With r2SCAN+rVV10, we obtain for ScSbSe$_2$ (P2$_1$/m) a volume of 27.6 Å³ per atom. Calculations on Mn$_2$CuGa (Fm$\bar{3}$m) with DFT-r2SCAN yield a density of 7.37 g/cm³, an energy above competing phases of 46 meV/atom, a cohesive energy of 3.44 eV/atom and a states at Fermi level of 0.43 per eV per atom. With DFT-r2SCAN, we obtain for HoRh$_3$B$_2$ (P6/mmm) an energy of formation of -0.79 eV per atom. Calculations on ScGeBO5 (C2/c) with r2SCAN+rVV10 yield a net moment of 0.00 μB per atom. Calculations on Zn3O2Se (P21) with r2SCAN+rVV10 yield a volume of 15.2 Å³ per atom. With r2SCAN+DMFT at 600 K, we obtain for Ni3Pd6Te (C2/m) (double counting: following, bands: r2scan, kelvin: 600) a magnetic ions' share of the states at the poorer edge of the gap by DMFT, taken as 0 if there is no gap or a wide band sets it of 0.00 %. With DFT-r2SCAN, we obtain for ZrSi$_2$N$_4$ (P$\bar{3}$m1) an energy of formation of -1.20 eV per atom. Calculations on Cr2Ru2O11 (R32) with r2SCAN+U+rVV10 yield a theoretical band gap of a free layer of 0.94 eV. With DFT-r2SCAN, we obtain for FeCo$_4$SiB$_2$ (I4/mcm) a density of 7.42 g/cm³, an energy above competing phases of 119 meV/atom, a cohesive energy of 5.31 eV/atom and a states at Fermi level of 0.45 per eV per atom. With PBEsol+DMFT at 600 K with a fixed double counting, we obtain for NiPd$_3$Cu$_2$ (P$\bar{3}$m1) (double counting: fixed, bands: pbesol, kelvin: 600) a magnetic ions' share of the states at the poorer edge of the gap by DMFT, taken as 0 if there is no gap or a wide band sets it of 0.00 %. Calculations on the RuCuZn$_2$ (001) surface (I4/mmm) with DFT-r2SCAN yield a surface energy of 1.99 J/m². With r2SCAN+U, we obtain for Cu$_2$NiWO$_5$ (C2) a net moment of 0.00 μB per atom.